Calculated properties

| crystal | space group | system | functional | remark | result |
|---|---|---|---|---|---|
| LaPt$_5$(10-11) surface | P6/mmm, hexagonal | terminated by half a layer of Pt, with Pt and Pt beneath | r²SCAN | - | E$_{vac}$ − E$_F$ 5.0 eV |
| fluorite-type PtSn$_2$ | - | dilute Mn solute | r²SCAN | it replaces Sn | E$_{sol}$ at the solubility limit -0.31 eV; volume change -11.8 Å³ per solute atom; magnetic moment m of the solute 4.4 μ_B |
| K2NiF4-type Ba$_2$ZrS$_4$ | - | point defect Ba$_{\mathrm{i}}$, optimal growth conditions for forming the defect | r2SCAN+rVV10 with HSE06 band edges | further charges may be stable; The perfect crystal gains by a distortion that a defect or a carrier set off in another calculation, so it is probably unstable at 0 K, and these numbers are for the undistorted form | formation energy with the Fermi level at midgap -0.21 eV |
| AlSb | - | point defect Sb$_{\mathrm{i}}$ | r2SCAN+rVV10 with HSE06 band edges | further charges may be stable | no. of unpaired electrons for defect charge +3 0.00; no. of unpaired electrons for defect charge +1 0.00; no. of unpaired electrons for defect charge 0 1; no. of unpaired electrons for defect charge -1 0.00 |
| monoclinic Dy$_2$O$_3$(20-1) surface | - | O-terminated, with O and 2 Dy beneath, from the bulk band edges | r²SCAN | 4f levels left out | electron affinity χ 2.0 eV |
| GaAl3Sb4 | P-43m | Sb on Al's site | HSE | - | charge-state transition level (2+/+) referenced to the VBM 0.58 eV; charge-state transition level (2+/+) under the CBM 0.55 eV; charge-state transition level (+/0) referenced to the VBM 0.94 eV; donor ionization energy (+/0) 0.18 eV |
| ZnBe3Te4 | P-43m | - | r²SCAN | - | d$_{NN}$(Be–Te) 2.47 Å; d$_{NN}$(Zn–Te) 2.60 Å |
| tetradymite Bi$_2$Te$_2$S | - | point defect Ni$_{\mathrm{Bi}}$ | r2SCAN+rVV10 with HSE06 band edges | - | no. of unpaired electrons for defect charge +1 0.00; no. of unpaired electrons for defect charge 0 1; no. of unpaired electrons for defect charge -1 2 |